First-principles data

Li4LuAs2 (space group R-3m)
functional: r²SCAN+rVV10
bulk modulus K: 54 GPa